First-principles data

solid Rh(acac)(C2H4)2, molecular crystal, space group Pnma, Z = 4 | r²SCAN+rVV10//rev-vdW-DF2 (remark: the same calculation in rev-vdW-DF2 missed its lab check on differences between like compounds; melting and decomposition are ignored) | log₁₀(P_sat/Pa) at 25 °C -2.5 | log₁₀(P_sat/Pa) at 50 °C -1.1 | log₁₀(P_sat/Pa) at 100 °C 1.2 | log₁₀(P_sat/Pa) at 150 °C 2.9 | temperature at which the vapour pressure of the solid reaches 1 Torr 399 K
one Hf atom on free-standing monolayer 1H-MoS2 with a vacancy of one Mo and all its six S neighbours, at the transition state for passing through | r²SCAN+rVV10 | atom-to-midplane distance of the sheet 0.00 Å | Bader charge of Hf 1.25 e | shortest hafnium–molybdenum distance 2.91 Å | deformation energy of the sheet 0.26 eV
layer of I adatoms on the (110) surface of CoSi₂ with mixed Co-Si termination, slab area 1.21 × 10⁻¹⁴ cm² per cell | rev-vdW-DF2 (remark: not checked against measurements) | E_form per adsorbate (mean, 0.8 nm⁻², I2(g) reference) -1.51 eV | E_form per adsorbate (mean, 1.6 nm⁻², I2(g) reference) -1.50 eV | E_form per adsorbate (mean, 2.5 nm⁻², I2(g) reference) -1.51 eV | E_form per adsorbate (mean, 3.3 nm⁻², I2(g) reference) -1.51 eV | E_form per adsorbate (mean, 4.1 nm⁻², I2(g) reference) -1.52 eV | E_form per adsorbate (mean, 4.9 nm⁻², I2(g) reference) -1.50 eV
amorphous HfO₂ film surface with an areal OH density of 6.7/nm², reaction Hf(NMe2)4 → HfC8H24N4(H)* (in which the surface's O-H bond parts, with what it took from the surface in brackets; Hf(NMe2)4 = tetrakis(dimethylamido)hafnium) at a full inhibitor layer of 1,2,4-triazole (bound by triazole + OH* → C2H2N3* + H2O; 4.2 per nm²), less one molecule per cell,, cell footprint 1.19 nm², gas pressure set to 10 Pa | transition-state theory on r²SCAN+rVV10 (remark: not checked against measurements; one patch of a glass that a learned potential made; other bonds change too; the product can fall back, so it assumes a further step that takes 1 s; with estimated vibrations) | log10(net TOF / s⁻¹) at 150 °C, without competing reactions 1.0 | log10(net TOF / s⁻¹) at 250 °C, without competing reactions -3.2 | log10(net TOF / s⁻¹) at 350 °C, without competing reactions -6.0
adlayer of Me-amd on Al-terminated RuAl(100), 1.61 nm² cell, Me-amd: N,N'-dimethylacetamidinate | rev-vdW-DF2 (remark: a forced packing, past saturation) | electron work function at a surface coverage of 4.3 nm⁻² 2.09 eV | average net Bader charge on each adsorbate at 4.3 nm^-2 -0.98 e
bcc W(110)/Ta-terminated NaCl-type TaN(111) (3 atomic layers)/bcc W(110) stack, written from the bottom layer up, lattice-matched with 6:5:6 surface cells, strains up to 1.3%, close-packed rows misoriented by 19° at the lower interface and 19° at the upper | PBEsol (remark: the same calculation in r2SCAN missed its lab check; an idealized interface) | adhesion energy between the TaN and the upper W 5.64 J/m²
unsupported w-AlN(101̄0) film (P6_3mc, 6 cation layers), (2×1) cell, 1 NH₃(ads)/31 Å² on each side | r²SCAN+rVV10 (remark: not checked against measurements) | mean cation q_Bader (cation layer 1 from the surface, two-face average) 2.40 e | mean cation q_Bader (cation layer 2 from the surface, two-face average) 2.41 e | mean cation q_Bader (cation layer 3 from the surface, two-face average) 2.42 e
adlayer of Cp on Si-terminated tetragonal WSi2(112), slab area 1.66 × 10⁻¹⁴ cm² per cell | RPBE//rev-vdW-DF2 (remark: not checked against measurements) | E_form per adsorbate (mean, 0.6 nm⁻², reference states CH₄(g), H₂(g)) 6.23 eV | E_form per adsorbate (mean, 1.2 nm⁻², reference states CH₄(g), H₂(g)) 6.28 eV | E_form per adsorbate (mean, 1.8 nm⁻², reference states CH₄(g), H₂(g)) 6.43 eV | E_form per adsorbate (mean, 2.4 nm⁻², reference states CH₄(g), H₂(g)) 6.39 eV | E_form per adsorbate (mean, 3.0 nm⁻², reference states CH₄(g), H₂(g)) 6.49 eV | E_form per adsorbate (mean, 3.6 nm⁻², reference states CH₄(g), H₂(g)) 6.52 eV